Compound  Symmetry  System  Theory  Result
carbon  Fd-3m, no. 227  substitutional Re dopant, net magnetization 1 μB (q = 0), 0 μB (q = -1)  DD-r2SCAN  generalised configuration coordinate offset ΔQ between the 0 and -1 charge states 0.18 amu^½ Å; ΔR_max between charge states 0 and -1 0.01 Å
wurtzite gallium nitride  P6_3mc, no. 186  Ge-Fe pair (Ge_Ga–Fe_Ga), net magnetization 5 μB (q = +1), 4 μB (q = 0)  DD-r2SCAN  generalised configuration coordinate offset ΔQ between the +1 and 0 charge states 0.94 amu^½ Å; ΔR_max between charge states +1 and 0 0.09 Å